At the r²SCAN on r²SCAN+rVV10 geometries level, a free-standing (100) film of 6 cation layers cut from monoclinic (P21/c) ZrO2 (with 1 H2O taken up on each face per 28 Å² cell) (remark: not checked against measurements; sensitive to the arrangement of H) shows an abs(E_vac(top face) − E_vac(bottom face)) of 0.00 eV.